Calculated properties

formula & case & theory & remark & bond cleavage energy at 0 K [eV] \\
\hline
the gas-phase dissociation TeHBr → TeH + Br & - & ωB97M-V//ωB97X-D3(BJ) & not checked against measurements & 1.93 \\
the gas-phase dissociation InBr → In + Br & - & ωB97M-V//ωB97X-D3(BJ) & not checked against measurements & 3.78 \\
gas-phase bond fission of GaH(OH)2 yielding Ga(OH)2 + H & - & B2GP-PLYP-D3(BJ)//ωB97X-D3(BJ) & not checked against measurements & 3.32 \\
gas-phase dissociation ZrCl4(OMe2) → ZrCl4 + Me2O & - & PBE0-D3(BJ)//ωB97X-D3(BJ) & not checked against measurements & 0.68 \\
gas-phase dissociation HfI(NMe2)2 → HfI(NMe2) + NMe2 & - & B2GP-PLYP-D3(BJ)//ωB97X-D3(BJ) & not checked against measurements & 4.01 \\
gas-phase bond fission of InH2Br yielding InH2 + Br & - & PBE0-D3(BJ)//ωB97X-D3(BJ) & not checked against measurements & 3.65 \\
gas-phase bond fission of IrO3 yielding IrO2 + O & - & PBE0-D3(BJ)//ωB97X-D3(BJ) & not checked against measurements & 4.39 \\
gas-phase dissociation InH(NMe3) → In(NMe3) + H & - & PBE0-D3(BJ)//ωB97X-D3(BJ) & not checked against measurements & 2.48 \\
the gas-phase dissociation WO2(OEt)2 → WO2(OEt) + OEt & - & PBE0-D3(BJ)//ωB97X-D3(BJ) & not checked against measurements; a structure keeps a stray imaginary mode & 4.48 \\
cleavage of the Mo(CO)–PF3 bond in gas-phase Mo(CO)(PF3) & - & r2SCAN-D4//ωB97X-D3(BJ) & not checked against measurements; a ground state's spin is unsure & 1.64 \\
gas-phase dissociation TaCl4(NEtMe) → TaCl3(NEtMe) + Cl & - & r2SCAN-D4//ωB97X-D3(BJ) & not checked against measurements & 3.88 \\
gas-phase bond fission of CH2(SiH3)2 yielding SiH3CH2SiH2 + H & parent molecule: 1,3-disilapropane & B2GP-PLYP-D3(BJ)//ωB97X-D3(BJ) & not checked against measurements & 3.81 \\
the gas-phase dissociation GeMe3(StBu) → GeMe3 + StBu & - & ωB97M-V//ωB97X-D3(BJ) & not checked against measurements & 3.39 \\
the gas-phase dissociation Mo(SiMe3)F5 → MoF5 + SiMe3 & - & B2GP-PLYP-D3(BJ)//ωB97X-D3(BJ) & not checked against measurements; the neutral has a lower form & 1.55 \\
cleavage of the CH3CHNHCH(CH3)2–CH3 bond in gas-phase HNiPr2 & parent molecule: diisopropylamine & PBE0-D3(BJ)//ωB97X-D3(BJ) & not checked against measurements & 3.25 \\
cleavage of the AlCl2–PH3 bond in gas-phase AlCl2(PH3) & - & CCSD(T)//ωB97X-D3(BJ) & not checked against measurements & 0.52 \\